First-principles data

[PBEsol] FrLuSe₂ (#194): lowest optical phonon frequency at Γ (imaginary shown as negative) = 30.21 cm^-1, mean high-frequency relative permittivity = 6.262, direction-averaged n(0) = 2.502, extraordinary minus ordinary refractive index = -0.113
[r2SCAN] TiNb₂Mn₃ (#123), +0.5% uniaxial strain along [100]: lowest optical phonon frequency at Γ (imaginary shown as negative) = 100.7 cm^-1
[PET-OMAD-S (machine-learned potential)] infinite-layer SrCuO₂ (#123), -0.8% biaxial strain in the (001) plane: lowest optical phonon frequency at Γ (imaginary shown as negative) = 147.6 cm^-1
[r2SCAN] Ba₂ScTaO₆ (#123): lowest optical phonon frequency at Γ (imaginary shown as negative) = 52.59 cm^-1
[HSE06] cobalt distannide (CoSn₂) (#140), +2.4% uniaxial strain along [100], other dimensions held: lowest optical phonon frequency at Γ (imaginary shown as negative) = 96.20 cm^-1
[HSE06] YZnCuSi₂ (#119): lowest optical phonon frequency at Γ (imaginary shown as negative) = 67.46 cm^-1
[r2SCAN+D3(BJ)-ATM] aluminum vanadate (AlVO₄) (#216): lowest optical phonon frequency at Γ (imaginary shown as negative) = -40.71 cm^-1, mean high-frequency relative permittivity = 2.444, direction-averaged n(0) = 1.563, extraordinary minus ordinary refractive index = 0.000
[WC] SrAg₂PbS₄ (#121): lowest optical phonon frequency at Γ (imaginary shown as negative) = 46.73 cm^-1
[MACE-MPA-0 (machine-learned potential)] MgFeO₄ (#30): lowest optical phonon frequency at Γ (imaginary shown as negative) = 115.6 cm^-1
[PET-OMat-S (machine-learned potential)] cubic BaF2 (Fm-3m), +1.6% biaxial strain in the (110) plane, other dimensions held: lowest optical phonon frequency at Γ (imaginary shown as negative) = 153.6 cm^-1
[PET-OMat-S (machine-learned potential)] Pd3IrGeSi3 (R3): lowest optical phonon frequency at Γ (imaginary shown as negative) = 73.02 cm^-1
[r2SCAN] Zr₂MoAu (#225), +2% biaxial strain in the (001) plane: lowest optical phonon frequency at Γ (imaginary shown as negative) = 116.8 cm^-1
[PBEsol] chalcopyrite lithium aluminum telluride: lowest optical phonon frequency at Γ (imaginary shown as negative) = 46.26 cm^-1, mean high-frequency relative permittivity = 6.287, direction-averaged n(0) = 2.507, extraordinary minus ordinary refractive index = 0.067
[PBEsol] Ti2V3Ni (R-3m): lowest optical phonon frequency at Γ (imaginary shown as negative) = 154.1 cm^-1
[PBEsol] LiIrS₂ (#164): lowest optical phonon frequency at Γ (imaginary shown as negative) = 168.8 cm^-1, mean high-frequency relative permittivity = 12.25, direction-averaged n(0) = 3.500
[N12] IrPd (#123): lowest optical phonon frequency at Γ (imaginary shown as negative) = 168.1 cm^-1